TlHP2O7 (space group P21/c)
functional: r²SCAN shifted to the HSE06 gap
index of refraction at 11° to the a-axis for a wavelength of 589 nm: 1.68
n(589 nm) at 41° from c: 1.74
refractive index nb at 589 nm: 1.74

Cs2VSe2S (space group C2/m)
functional: r²SCAN+rVV10 shifted to the HSE06 gap
refractive index nb at 589 nm: 2.03
index of refraction at 11° to the a-axis for a wavelength of 589 nm: 2.35
n(589 nm) at 47° from c: 2.51

RbSb3Se5 (space group P21/c)
functional: r²SCAN+rVV10 shifted to the HSE06 gap
refractive index nb at 589 nm: 3.68
n(589 nm) at 61° from c: 4.00
index of refraction at 22° to the a-axis for a wavelength of 589 nm: 4.61

C9H13N5O3 (space group P-1)
functional: r²SCAN+rVV10 shifted to the HSE06 gap
index of refraction at 31° to the a-axis for a wavelength of 589 nm: 1.49
n(589 nm) at 36° from c: 1.84
n(589 nm) at 54° from c: 1.92

Ga(HF2)F2 (space group C2/c)
functional: r²SCAN+rVV10 shifted to the HSE06 gap
refractive index nb at 589 nm: 1.43
refractive index at 589 nm approximately along c*: 1.43
index of refraction at 10° to the a-axis for a wavelength of 589 nm: 1.48

CsNdZnTe3 (space group Cmcm)
functional: r²SCAN+rVV10 shifted to the HSE06 gap
n (E ∥ a, λ = 589 nm): 3.09
refractive index nb at 589 nm: 2.66
n (E ∥ c, λ = 589 nm): 2.93

CaAgPuCl6 (space group P-31c)
functional: r²SCAN+rVV10 shifted to the HSE06 gap
ordinary index no at 589 nm (E ⊥ c): 1.79
n (E ∥ c, λ = 589 nm): 1.74

FrAgMgS2 (space group Cmme)
functional: r²SCAN+rVV10 shifted to the HSE06 gap
n (E ∥ a, λ = 589 nm): 2.22
refractive index nb at 589 nm: 2.17
n (E ∥ c, λ = 589 nm): 2.24

CaYCuS3 (space group Cmcm)
functional: r²SCAN shifted to the HSE06 gap
n (E ∥ a, λ = 589 nm): 2.63
refractive index nb at 589 nm: 2.57
n (E ∥ c, λ = 589 nm): 2.62

Li2TlAsS4 (space group I-42m)
functional: r²SCAN shifted to the HSE06 gap
ordinary index no at 589 nm (E ⊥ c): 2.55
n (E ∥ c, λ = 589 nm): 2.48

Ca2AlTaO6 (space group P4mm)
functional: r²SCAN shifted to the HSE06 gap
ordinary index no at 589 nm (E ⊥ c): 2.06
n (E ∥ c, λ = 589 nm): 1.98

SrPa2PuO8 (space group I-4m2)
functional: r²SCAN shifted to the HSE06 gap
ordinary index no at 589 nm (E ⊥ c): 2.25
n (E ∥ c, λ = 589 nm): 2.24

RbFeTe2 (space group C2/c)
functional: r²SCAN+rVV10 shifted to the HSE06 gap
refractive index n for 589 nm light polarised nearly normal to the b–c plane: 3.07
n(589 nm) at 3° from c: 3.74
refractive index nb at 589 nm: 3.56

AgGaGe2O6 (space group C2/c)
functional: r²SCAN shifted to the HSE06 gap
index of refraction at 13° to the a-axis for a wavelength of 589 nm: 1.77
refractive index nb at 589 nm: 1.80
n(589 nm) at 34° from c: 1.81

C4H5O4NS (space group P-1)
functional: r²SCAN+rVV10 shifted to the HSE06 gap
index of refraction at 34° to the a-axis for a wavelength of 589 nm: 1.56
refractive index at 589 nm approximately along c*: 1.71
refractive index for 589 nm light polarised at an angle of 22° to the b-axis: 1.93

CsPaOBr4 (space group C2/m)
functional: r²SCAN shifted to the HSE06 gap with spin–orbit coupling
refractive index nb at 589 nm: 1.84
refractive index n for 589 nm light polarised nearly normal to the b–c plane: 1.95
n(589 nm) at 9° from c: 1.99